DFT results

Q: What does r2SCAN give for NaNbS2 (P-6m2) (biaxially strained by -3% in the (0001) plane)?
A: The elastic strain energy is 22.49 meV/atom and the average in-plane stress (tensile positive) is -6.972 GPa.

Task: estimate the PET-OMat-S (machine-learned potential) result for N-Nb2O5 (biaxially strained by -3.6% in the (001) plane).
Answer: elastic strain energy 42.52 meV/atom and average in-plane stress (tensile positive) -12.28 GPa

Task: estimate the TM result for MgHgPb2As4 (I-4) (+1% biaxial strain in the (001) plane, other dimensions held).
Answer: elastic strain energy 1.815 meV/atom and average in-plane stress (tensile positive) 0.992 GPa

Task: estimate the rigid-ion Morse (force field) result for Ba3ZrTi2O9 (Pmm2) (biaxially strained by +1% in the (010) plane) (remark: doubtful).
Answer: elastic strain energy 2.386 meV/atom and average in-plane stress (tensile positive) 2.788 GPa

Task: estimate the PET-MAD-S 1.6+D3(BJ) (machine-learned potential) result for ordered K0.25Rb0.75LiTe (I4mm) (biaxially strained by -0.5% in the (001) plane).
Answer: elastic strain energy 0.166 meV/atom and average in-plane stress (tensile positive) -0.178 GPa

Q: What does r2SCAN give for cubic perovskite KTaO3 (biaxially strained by -0.5% in the (110) plane)?
A: The elastic strain energy is 0.955 meV/atom and the average in-plane stress (tensile positive) is -2.156 GPa.

Task: estimate the PBEsol result for InAl5As5Sb (Cm) (+1.6% uniaxial deformation along [010]).
Answer: elastic strain energy 1.771 meV/atom and σ_uniaxial (tensile > 0) 1.436 GPa

Q: What does PET-OMat-S (machine-learned potential) give for Si7Ge2Sn5 (R3m) (biaxially strained by -1.6% in the (10-10) plane)?
A: The elastic strain energy is 5.372 meV/atom and the average in-plane stress (tensile positive) is -2.064 GPa.